Simulation summary

1. single gas-phase pair of neutral La and Re atoms, lowest electronic state found, relative to the separate atoms: scalar-relativistic ωB97M-V (remark: not checked against measurements) potential energy of interaction with the atoms 0.4 Å apart 8846.7 eV, potential energy of interaction with the atoms 0.45 Å apart 6136.7 eV, potential energy of interaction with the atoms 0.5 Å apart 4409.0 eV, potential energy of interaction with the atoms 0.6 Å apart 2422.4 eV, potential energy of interaction with the atoms 0.7 Å apart 1386.1 eV, potential energy of interaction with the atoms 0.8 Å apart 821.2 eV
2. single gas-phase pair of neutral Lu and Pb atoms, lowest electronic state found, relative to the separate atoms: scalar-relativistic Hartree-Fock (remark: not checked against measurements) potential energy of interaction with the atoms 1 Å apart 333.9 eV, potential energy of interaction with the atoms 1.1 Å apart 215.9 eV
3. single gas-phase pair of neutral Tc and Re atoms, lowest electronic state found, relative to the separate atoms: scalar-relativistic MP2 (remark: not checked against measurements; lacks spin-orbit coupling, which matters here; far from CCSD(T), as second order isn't enough) potential energy of interaction with the atoms 1.5 Å apart 9.726 eV, potential energy of interaction with the atoms 1.8 Å apart -5.081 eV, potential energy of interaction with the atoms 2 Å apart -8.159 eV
4. single gas-phase pair of neutral Re and Ir atoms, lowest electronic state found, relative to the separate atoms: scalar-relativistic r2SCAN (remark: not checked against measurements; lacks spin-orbit coupling, which matters here) potential energy of interaction with the atoms 1.8 Å apart -0.277 eV, potential energy of interaction with the atoms 2 Å apart -3.402 eV